Calculated properties

Formula  Symmetry  Theory  Remark  E_form [eV per atom]  measured
orthorhombic Ca3ZnF8  Cmmm  PBE  doubtful: it includes the strain energy of another functional's geometry  -3.6  -
monoclinic Ta3Si4C5Ge2  Cm  PBEsol  -  0.1  -
rhombohedral InGaNSb  R3m  optB88-vdW  -  0.1  -
rutile-type ferrous fluoride  -  r²SCAN  -  -2.4  formation enthalpy = -711.6 kJ/mol (298 K)